With r²SCAN, we obtain for Sr2Sb2O7 weberite a total magnetic moment per atom of 0.0 μ_B/atom.
Calculations on ZrFeP [Pnma] with vdW-DF-cx yield a calculated band gap of 0.0 eV.
With r²SCAN, we obtain for Nb3W2Mo4 [P-3m1] a B0 of 251 GPa.
With r²SCAN, we obtain for PbSi3 [P-4m2] a total magnetic moment per atom of 0.0 μ_B/atom.